4H-SiC, V(Si)-F(C) pair, 4H polytype, charge -1, Cs symmetry, atom: the defect's F, with 3 Si as neighbours by r²SCAN => Einstein wavenumber ν̃_E in the stiffest direction with the remaining atoms held fixed 302 cm-1, Einstein wavenumber along the intermediate principal axis (all other atoms fixed) 235 cm-1, lowest principal Einstein frequency of the atom with the rest of the lattice held fixed 232 cm-1
diamond cubic Si, N(i)-Sb(Si) pair, charge 0, Cs symmetry, atom: the defect's N, with 3 Si as neighbours by r²SCAN => Einstein wavenumber ν̃_E in the stiffest direction with the remaining atoms held fixed 908 cm-1, Einstein wavenumber along the intermediate principal axis (all other atoms fixed) 562 cm-1, lowest principal Einstein frequency of the atom with the rest of the lattice held fixed 245 cm-1
alpha-quartz SiO2 (space group P3221), Ge on Si's site next to N on O's site, charge 0, C1 symmetry, atom: the defect's N, with 1 Si and 1 Ge as neighbours by r²SCAN => Einstein wavenumber ν̃_E in the stiffest direction with the remaining atoms held fixed 905 cm-1, Einstein wavenumber along the intermediate principal axis (all other atoms fixed) 455 cm-1, lowest principal Einstein frequency of the atom with the rest of the lattice held fixed 275 cm-1
Si2N2O (space group Cmc21), N on O's site next to O on N's site, charge -2, C1 symmetry, atom: the defect's O, with 2 Si as neighbours by PBEsol at r2SCAN's lattice (remark: the structure may be metastable in r2SCAN) => Einstein wavenumber ν̃_E in the stiffest direction with the remaining atoms held fixed 546 cm-1
wurtzite GaN, point defect F(N), charge +2, C3v symmetry, atom: the defect's F, with 4 Ga as neighbours by PBEsol at r2SCAN's lattice => highest local vibrational mode (LVM) frequency with only this atom allowed to move (72-site supercell, single-k-point sampling) 228 cm-1
beta-Si3N4 (space group P63/m, no. 176), H(i)-C(Si) pair, charge -3, C1 symmetry, atom: the defect's C, with 1 H, 2 N and 1 Si as neighbours by r²SCAN (remark: further local modes may be missing) => Einstein wavenumber ν̃_E in the stiffest direction with the remaining atoms held fixed 1115 cm-1, Einstein wavenumber along the intermediate principal axis (all other atoms fixed) 828 cm-1, lowest principal Einstein frequency of the atom with the rest of the lattice held fixed 705 cm-1
zinc-blende SiGe, point defect B(i), an ordered alloy, charge +1, C3v symmetry, atom: the defect's B, with 1 Si and 4 Ge as neighbours by r²SCAN (remark: the structure may be metastable in r2SCAN; further local modes may be missing) => Einstein wavenumber ν̃_E in the stiffest direction with the remaining atoms held fixed 655 cm-1, Einstein wavenumber along the intermediate principal axis (all other atoms fixed) 359 cm-1, lowest principal Einstein frequency of the atom with the rest of the lattice held fixed 358 cm-1
alpha-Al2O3, point defect P(O), charge -1, C2 symmetry, atom: the defect's P, with 4 Al as neighbours by r²SCAN => Einstein wavenumber ν̃_E in the stiffest direction with the remaining atoms held fixed 646 cm-1, Einstein wavenumber along the intermediate principal axis (all other atoms fixed) 550 cm-1, lowest principal Einstein frequency of the atom with the rest of the lattice held fixed 349 cm-1
zircon-type HfSiO4, V(Si)-F(O) pair, charge -3, Cs symmetry, atom: the defect's F, with 2 Hf and 1 O as neighbours by PBEsol at r2SCAN's lattice => Einstein wavenumber ν̃_E in the stiffest direction with the remaining atoms held fixed 483 cm-1
m-HfO2, point defect P(O), charge +1, at a 3-fold site of O, C1 symmetry, atom: the defect's P, with 1 O and 3 Hf as neighbours by PBEsol at r2SCAN's lattice => Einstein wavenumber ν̃_E in the stiffest direction with the remaining atoms held fixed 468 cm-1
monoclinic ZrHfO4 (space group Pc, no. 7), N(O)-Ga(Hf) pair, polar orthorhombic phase, Hf and Zr in alternate (001) planes, charge +2, at a 4-fold site of O, C1 symmetry, atom: the defect's N, with 2 O, 1 Ga and 2 Zr as neighbours by r²SCAN => Einstein wavenumber ν̃_E in the stiffest direction with the remaining atoms held fixed 788 cm-1, Einstein wavenumber along the intermediate principal axis (all other atoms fixed) 600 cm-1, lowest principal Einstein frequency of the atom with the rest of the lattice held fixed 572 cm-1
β-Ga2O3 (space group C2/m, no. 12), H(i)-Sn(Ga) pair, charge 0, at a 6-fold site of Ga, Cs symmetry, atom: the defect's H, with 2 Ga as neighbours by r²SCAN => Einstein wavenumber ν̃_E in the stiffest direction with the remaining atoms held fixed 1659 cm-1, Einstein wavenumber along the intermediate principal axis (all other atoms fixed) 1514 cm-1, lowest principal Einstein frequency of the atom with the rest of the lattice held fixed 1019 cm-1
monoclinic ZnGaInO4 (space group P2/m, no. 10), point defect O(i), Ga and Zn ordered in rows, charge +1, C1 but nearly Cs symmetry, atom: the defect's O, with 1 O and 2 In as neighbours by r²SCAN (remark: a nearby empty level may soften the modes too much) => Einstein wavenumber ν̃_E in the stiffest direction with the remaining atoms held fixed 778 cm-1, Einstein wavenumber along the intermediate principal axis (all other atoms fixed) 320 cm-1, lowest principal Einstein frequency of the atom with the rest of the lattice held fixed 288 cm-1
zinc-blende GaAs, point defect C(As), charge -1, Td symmetry, atom: the defect's C, with 4 Ga as neighbours by r²SCAN => Einstein wavenumber ν̃_E in the stiffest direction with the remaining atoms held fixed 545 cm-1, Einstein wavenumber along the intermediate principal axis (all other atoms fixed) 544 cm-1, lowest principal Einstein frequency of the atom with the rest of the lattice held fixed 544 cm-1
diamond-cubic Ge, O(i)-S(Ge) pair, at the measured lattice, charge 0, C1 symmetry, atom: the defect's S, with 3 Ge as neighbours by r²SCAN => Einstein wavenumber ν̃_E in the stiffest direction with the remaining atoms held fixed 333 cm-1, Einstein wavenumber along the intermediate principal axis (all other atoms fixed) 269 cm-1, lowest principal Einstein frequency of the atom with the rest of the lattice held fixed 108 cm-1
wurtzite ZnO (space group P63mc, no. 186), point defect H(i), charge +1, C3v symmetry, atom: the defect's H, with 1 O as neighbours by r²SCAN => Einstein wavenumber ν̃_E in the stiffest direction with the remaining atoms held fixed 3591 cm-1, Einstein wavenumber along the intermediate principal axis (all other atoms fixed) 580 cm-1, lowest principal Einstein frequency of the atom with the rest of the lattice held fixed 573 cm-1